Computed values

formula, space group, case, theory, remark, result, measured
ZrO2, P42/nmc, interstitial Na, DD-RSH-CAM, further charges may be stable, (+1/0) donor level above the valence band 6.07 eV; (+1/0) donor level below the conduction band 0.59 eV, -
rhombohedral Al6PtLa2Si4, #166, "(10-14) slab, outermost layer Si, subsurface LaAl2", r²SCAN, -, surface energy σ 1.10 J/m2, -
rhombohedral Pt3Ca2O8, #166, -, r2SCAN with HSE06 band edges, -, p-type doping limit above the VBM -0.54 eV; n-type doping limit (E_CBM − EF) 0.66 eV, -
tetragonal BaS3, #113, "Br at the S position, site 4e at 0.18 0.68 0.48", HSE06, -, (+1/0) donor level above the valence band 0.55 eV; (+1/0) donor level below the conduction band 1.92 eV; (0/-1) acceptor level above the valence band 1.21 eV; (0/-1) acceptor level below the conduction band 1.26 eV, -
monoclinic Al2Ge2O7, #15, "neutral O-site vacancy, site 4e at 0 0.67 0.25, O-rich", r²SCAN, -, unrelaxed defect formation energy 4.37 eV; ΔM_net 0.0 Bohr magnetons, -
InP, -, defect pair of O at the P position and a P-on-In antisite, HSE06, -, (+3/+1) transition level above the valence band 0.21 eV; (+3/+1) transition level below the conduction band 1.14 eV, -
AgPS, Pnma, "S vacancy, in the growth that favours it most", r2SCAN with HSE06 band edges, -, formation energy at the VBM for charge state 0 0.78 eV; formation energy at the VBM for charge state -1 2.04 eV; formation energy at the VBM for charge state -2 3.51 eV, -
orthorhombic ZnLi2SiO4, #31, "(120) slab, outermost layer Li, subsurface O, Zn, half a layer of O and LiO", r²SCAN, -, filled surface-state position with respect to the VB maximum 0.24 eV; mean of the two principal surface stresses (tension positive) -0.1 N/m, -
monoclinic Sn3Ag2Se4, #12, "(110) slab, outermost layer half a layer of Sn, subsurface Se", r2SCAN+rVV10, -, perpendicular relaxation of the outermost tin atoms away from the slab's central plane -0.20 angstrom, -
SrSnO3, Imma, Co on Sn's site, r2SCAN with HSE06 band edges, "further charges may be stable; The perfect crystal gains by a distortion that a defect or a carrier set off in another calculation, so it is probably unstable at 0 K, and these numbers are for the undistorted form", (-1/-2) double acceptor level above the valence band 2.98 eV; (-1/-2) double acceptor level below the conduction band 0.49 eV, -
SrTe3O8, P42/m, "(100) surface, ending in half a plane of O over Te and, on the other side, ending in half a plane of O over O and 2 O", r²SCAN, -, mean surface energy γ 0.72 J/m2; filled surface-state position with respect to the VB maximum 0.57 eV; energy of the lowest unoccupied surface state below the CBM 0.47 eV; mean tensile surface stress averaged over in-plane directions 0.4 N/m, -
Ag2MgGeO4, I-4, "(100) surface, ending in O over O and Ag2MgGe, from the bulk band edges", r²SCAN, -, ionization energy 6.66 eV, -
orthorhombic GaAgS2, -, Ga-on-Ag antisite, HSE06, further charges may be stable, (+2/0) transition level above the valence band 1.50 eV; (+2/0) transition level below the conduction band 0.89 eV, -
sphalerite (ZnS), -, Ag at the Zn position, r²SCAN, -, (+1/0) donor level above the valence band -0.01 eV; (0/-1) acceptor level above the valence band 0.40 eV, "ZnS (phase not stated): defect level above the valence band 0.7 eV (for Ag, singly charged activator (acceptor), optical)"
trigonal IrMn2Te6, #162, -, r2SCAN+rVV10, -, theoretical band gap of the monolayer 0.00 eV, -
apatite-type V3Sr5O12F, -, "La at the Sr position, site 4f at 1/3 2/3 0.0", r2SCAN with HSE06 band edges, further charges may be stable, unpaired electron number in the q = +1 state 0.00; unpaired electron number in the q = 0 state 1, -
rhombohedral IrMgSr3O6, #167, "(10-11) slab, outermost layer O, subsurface SrMg", r²SCAN, -, electron work function 2.97 eV, -
KB21H18, C2, "H vacancy, site 4c at 0.24 0.78 0.23, in equilibrium with the phases into which the crystal would decompose", r2SCAN with HSE06 band edges, -, formation energy at the VBM for charge state +1 -1.31 eV; formation energy at the VBM for charge state 0 1.61 eV; formation energy at the VBM for charge state -1 5.67 eV, -
Li4SeO5, C2/c, interstitial H, r2SCAN with HSE06 band edges, -, free-to-bound emission linewidth at 300 K (hole capture in charge state 0) 0.87 eV, -
quadruple perovskite Ru4Cu3CaO12, -, "paired Cu-on-Ru and Ru-on-Cu antisites, charge: 0", r²SCAN, -, total energy change on exchanging the positions of two nearby atoms 1.70 eV, -
ilmenite SnZnO3, -, "N at the O position, in the growth that favours it most", r2SCAN with HSE06 band edges, -, defect formation energy with EF halfway between the VBM and CBM 2.87 eV, -
tetragonal ZnErAsO, #129, "(102) slab, outermost layer ZnO, subsurface As, from the bulk band edges", r²SCAN, 4f levels left out, E_vac − E_CBM 2.71 eV, -
monoclinic PdTa2Te6, #12, -, r2SCAN+rVV10, -, cell volume per atom 27.5 A^3/atom, -
Ir2MnGa, Fm-3m, "(110) surface, ending in Ir2MnGa over Ir2MnGa", r²SCAN, -, surface energy σ 1.98 J/m2, -
trigonal Cd2Na14O9, #147, Co at the Cd position, r2SCAN with HSE06 band edges, -, unpaired electron number in the q = +2 state 5; unpaired electron number in the q = +1 state 4; unpaired electron number in the q = 0 state 3, -
tetragonal Fe4MnB2P, #140, "neutral Mn-site vacancy, Mn-rich", r²SCAN, -, formation energy 1.37 eV, -
As2Se3, P-1, "Se on As's site, site 2i at 0.39 0.69 0.67", DD-RSH-CAM, -, (+1/0) donor level above the valence band 0.95 eV; (+1/0) donor level below the conduction band 1.19 eV; (0/-1) acceptor level above the valence band 1.10 eV; (0/-1) acceptor level below the conduction band 1.04 eV, -
alpha-V2Zn2O7, -, interstitial H atom, DD-RSH-CAM, -, (+1/0) donor level above the valence band 2.59 eV; (+1/0) donor level below the conduction band 3.22 eV, -
monoclinic CdCu2GeSeS3, #8, "Al at the Ge position, in the growth that favours it most", r2SCAN with HSE06 band edges, -, formation energy at the VBM for charge state 0 1.17 eV; formation energy at the VBM for charge state -1 1.23 eV, -
K2Zn(H2P2O7)2·2H2O, P-1, "interstitial O, in the growth that favours it most", r2SCAN with HSE06 band edges, -, formation energy at the VBM for charge state +2 0.45 eV; formation energy at the VBM for charge state +1 1.35 eV; formation energy at the VBM for charge state 0 3.23 eV; formation energy at the VBM for charge state -1 6.13 eV; formation energy at the VBM for charge state -2 9.45 eV, -
tetragonal IrRhLaGe2, #129, "(001) slab, outermost layer half a layer of La, subsurface Ge and, on the other side, outermost layer half a layer of La, subsurface Ir", r²SCAN, -, mean surface energy γ 1.55 J/m2; mean tensile surface stress averaged over in-plane directions 1.3 N/m, -
Sc9Ga3O2, P-3m1, "(0001) surface, ending in Sc3Ga over O", r²SCAN, -, perpendicular relaxation of the outermost scandium atoms away from the slab's central plane 0.05 angstrom; perpendicular relaxation of the outermost gallium atoms away from the slab's central plane -0.11 angstrom, -